First-principles data

Crystal  Space group  Case  Method  Mean nearest-neighbor separation [Å]  z_max − z_min of the slab's atomic positions [Å]  Shortest interatomic distance [Å]
BaLaPd₂Sb₂  No. 164  (112̄0) facet, 9.1 Å slab  DFT (r2SCAN)  2.869  6.959  2.706